DFT results

Q: What does DD-RSH-CAM give for Ru on Ga's site in GaAl3P4 in P-43m (an ordered alloy)?
A: The ZPL (e⁻ capture at q = +1) is 1.39 eV, the relaxation energy for electron capture in charge state +1 is 0.24 eV, the average phonon energy for electron capture in charge state +1 is 39 meV, the lower bound on the HR factor for electron capture at charge +1 is 6.1, the classical barrier height E_b for radiationless electron capture at defect charge +1 is 1.35 eV and the luminescence band maximum for radiative capture of an electron by the defect with charge +1 is 1.14 eV.

Q: What does HSE06 on r2SCAN geometries give for a Zn atom (bonded to 4 O; 3.39 Å from the defect) at an O vacancy (charge 0; the missing O was bonded to 4 Zn; nearest metals Zn at 1.2 Å, Zn at 1.5 Å, Zn at 2.6 Å, Zn at 3.0 Å and Zn at 3.0 Å) in amorphous In-Zn oxide (In:Zn = 1:3) (remark: such values missed their lab check; a learned potential made the glass; it may ionize in a larger cell; includes a lasting rearrangement of the glass)?
A: The ⁶⁷Zn NMR quadrupolar coupling parameter C_Q is 14.6 MHz.

Q: What does PBE0-D3(BJ)/SMD//B3LYP-D4 give for the aqueous cleavage of the Si-O bond of Si(OSiH3)F2-OSiH3 (a cluster model of SiO2) by acid hydrolysis with H3O⁺ (2 further explicit waters, etchant at 1 mol/L, associative path) (remark: this method missed its lab check; probably too high, as the hydronium must stay beside the bond)?
A: The free energy of the third transition state (Si-O bond breaking with hydrogen transfer) with respect to the isolated reactants at 25 °C is 88.2 kJ mol⁻¹ and the Gibbs energy ΔG of the post-reactive complex relative to the reactants at infinite separation (25 °C) is 48.5 kJ mol⁻¹.

Q: What does HSE06 on r2SCAN+rVV10 geometries give for layered hexagonal (held flat) AlN with Y on 8.33% of the cation sites (clamped to the wurtzite phase's (0001) plane at -2% biaxial strain, one quasi-random Al44Y4N48 cell) (remark: not checked against measurements)?
A: The VBM relative to the wurtzite film's VBM (anion-aligned) is 1.13 eV and the CBM relative to the wurtzite film's CBM (anion-aligned) is -0.01 eV.

Task: estimate the r2SCAN ΔSCF on r2SCAN+rVV10 geometries result for a surface O atom (bonded to H and 2 La, and to Hf of the adsorbate; level with the adsorbate-free surface's top heavy atom) beside the adsorbed product of the step O-Hf(NMe2)3* + H2O → O-Hf(NMe2)2(OH)* + HNMe2 (earlier: Hf(NMe2)4 binds at O-H and loses NMe2 as HNMe2) on (0001)-oriented hexagonal La2O3 with a hydroxylated surface carrying 10.0 OH sites per nm² (coverage 0.83 per nm²) (remark: its lab check passed, but had no case like this; one of several forms of this termination; the surface is metastable, as it has a lower form; the substrate's O line converged slowly; the product may have lower forms).
Answer: initial-state term of ΔE_B(O 1s) relative to the substrate line 1.36 eV

Task: estimate the transition-state theory on PBE0-D3(BJ) on r2SCAN+rVV10 geometries result for one H2 molecule in glassy Sc2O3 (remark: not checked against measurements; a learned potential made the glass; for the intact gas, which may also react with the glass; uncertain by an order of magnitude or more; a real film may be far more permeable; in some cells the top is approximate, as no saddle converged, or a lower path may be missing).
Answer: log10 P (P in mol m⁻¹ s⁻¹ Pa⁻¹, dilute gas, 25 °C, median of 5 cells) -48.1, log10 P (P in mol m⁻¹ s⁻¹ Pa⁻¹, dilute gas, 200 °C, median of 5 cells) -35.5 and log10 P (P in mol m⁻¹ s⁻¹ Pa⁻¹, dilute gas, 400 °C, median of 5 cells) -29.1

Q: What does HSE06 on r2SCAN geometries give for a Zn atom (bonded to 4 O; 3.82 Å from the defect) at an O vacancy holding two H (charge +2; as one H on metal and a hydroxyl; the missing O was bonded to 3 In and 1 Ga; nearest metals Ga at 1.8 Å, In at 2.2 Å, In at 2.5 Å, In at 2.8 Å and In at 3.6 Å) in amorphous In-Ga-Zn-O (In:Ga:Zn = 10:1:1) (remark: such values missed their lab check; a learned potential made the glass; includes a lasting rearrangement of the glass)?
A: The ⁶⁷Zn NMR quadrupolar coupling parameter C_Q is 27.2 MHz.

Q: What does rev-vdW-DF2 give for the reaction HfBr4(g) + 4 SiH4(g) → HfSi2(s) + 2 SiBr2(g) + 8 H2(g) (remark: this method missed its lab check, putting depositions too far uphill)?
A: The electronic contribution to the reaction energy is 2.95 eV, the Gibbs reaction energy at 200 °C, all gases at 1 bar each is -0.09 eV, the Gibbs reaction energy at 300 °C, all gases at 1 bar each is -0.66 eV and the Gibbs reaction energy at 400 °C, all gases at 1 bar each is -1.25 eV.